[DFT-LDA] iridium(IV) oxide (IrO2), ultrathin sheet: electron work function = 6.68 eV
[r²SCAN+D3(BJ)] B2 SrCd, (110) face, 16.9 Å slab: electron work function = 2.88 eV
[GGA-PBE] ordered Ta0.25Nb0.75Ru (space group Cmmm, no. 65), (010) face, 6.0 Å slab: electron work function = 4.42 eV
[PBE+D3(BJ)] CuScAsCl (space group R3m, no. 160), ultrathin sheet, 2 monolayers (remark: doubtful): electron work function = 3.69 eV
[GGA-PBE] rocksalt hafnium(IV) carbide (space group Fm-3m, no. 225), (001) face, 9.2 Å slab: electron work function = 3.68 eV [lab value: HfC (Fm-3m): work function = 3.4 eV]
[RPBE] MgAgN (space group Pnma, no. 62), (010) face, 5.4 Å slab (remark: doubtful): electron work function = 3.99 eV
[optB88-vdW] Ti2CN (space group Pmmn, no. 59), (100) face, 4.5 Å slab: electron work function = 3.98 eV
[GGA-PBE] TiTaC2 (space group R-3m), (11-20) surface, 6.2 Å film: electron work function = 4.00 eV